Computed values

Ga$_5$MoSc$_2$ in I4mm, #107, $\mathrm{Mo_{Ga}}$ (q = 0) defect (10-fold site), 32-atom cell by N12 => density of electronic states g(E) within roughly 0.4 eV on either side of the Fermi level 0.447 states/eV per atom
VNb$_2$HfN$_4$ in P3m1, #156, $\mathrm{Vac_{N}}$ (q = 0) defect (next to 3 Hf and 3 Nb), 32-atom cell, from the pure elements by SCAN (remark: doubtful: it includes the strain energy of another functional's geometry) => defect formation enthalpy ΔH$_f$ 3.50 eV
Sc2Zr2BiAs in I4mm, P substituting for Bi, 1 in 5 by GGA-PBEsol => substitutional energy -1.74 eV
Ga$_5$P$_3$As$_2$ in C2, #5 by HSE06@PBE => calculated smallest direct gap 2.094 eV; vs measured: GaP0.6As0.4 (alloy, F-43m): smallest direct gap = 2.16 eV (polycrystal, 1e+17 carriers per cm³, 300 K, electroreflectance)
Pt$_9$RuMg$_2$ in P4/mmm, #123 by r²SCAN => density of electronic states g(E) within roughly 0.4 eV on either side of the Fermi level 0.927 states/eV per atom
cobalt monotelluride in P4/nmm, #129, 2D sheet, 2 layers by HSE => density of electronic states g(E) within roughly 0.2 eV on either side of the Fermi level 0.746 states/eV per atom
ZnTl$_2$SiTe$_4$ in I$\bar{4}$2m, #121 by GGA-PBEsol => shear modulus (VRH average) 15.14 GPa, E$_{Hill}$ 38.63 GPa, second-order elastic constant C$_{11}$ 41.15 GPa, second-order elastic constant C$_{12}$ 20.47 GPa, second-order elastic constant C$_{13}$ 18.19 GPa
CuBa$_2$O$_3$ in Immm, #71, $\mathrm{Hf_{Ba}}$ defect, 1 in 10 by HSE => substitutional energy -3.30 eV
ZrBrCl in P21/m by mBEEF (remark: doubtful: it includes the strain energy of another functional's geometry) => formation energy per atom -1.64 eV per atom
AlInScN$_3$ in P3m1, #156 by r²SCAN => calculated largest eigenvalue gap in the neighborhood of the Fermi level 1.333 eV, calculated energy separation between the highest filled and lowest empty states 1.333 eV
(1 0 0) InAg$_3$Ca surface in I4mm, #107, 8.2 Å film by GGA-PBEsol => surface energy per unit area 0.82 J m-2
BiSrSe$_2$F, $\mathrm{Ti_{Bi}}$ defect in a sheet, 1 in 4 by LDA (remark: doubtful) => WF 4.70 eV
Pd$_3$Co in P6$_3$/mmc, #194 by GGA-PBEsol => magnetization M 0.78 μB per atom; vs measured: Pd3Co (phase not stated): saturation moment per atom = 0.84 μB
In$_3$Y$_4$Mg in I4/mmm, #139 by r²SCAN => calculated energy band gap 0.00 eV
TiHfSi in P4/nmm, #129 by OFR2 => calculated energy band gap 0.00 eV
NbLaBa$_2$O$_6$ in C2/m, #12, $\mathrm{Mn_{Nb}}$ defect, 1 in 4 by GGA-PBEsol => calculated largest eigenvalue gap in the neighborhood of the Fermi level 1.299 eV, calculated energy separation between the highest filled and lowest empty states 0.000 eV